compound & symmetry & theory & ε′(633 nm) & imaginary dielectric function ε$_{2}$(633 nm) \\
\hline
Ca4PdPt3 & P4/mmm & r2SCAN meta-GGA & -16 & 13 \\
Y$_{3}$RuCu & Pmmn, no. 59 & r2SCAN meta-GGA & -0.26 & 19 \\